DFT results

* GeSi2C2Sn [P3m1], B substituting for C (next to 4 Si), 1 in 8: GGA-PBEsol energy of substitution -0.83 eV
* Ga$_3$AlAs$_2$N$_2$ [Pm]: PET-OMAD-S (machine-learned potential) formation energy per atom -0.38 eV atom⁻¹